Computed values

AlHCl* → AlCl* + H*, Al/Cu-terminated θ-CuAl2(101) by rev-vdW-DF2 → length of the breaking Al-H bond in the transition state 2.15 Å, abs(ν_imag) at the TS, rigid slab 613 1/cm, net atomic Bader charges summed over the adsorbate in the transition state -0.34 e, zero-point energy correction to the forward activation energy -0.06 eV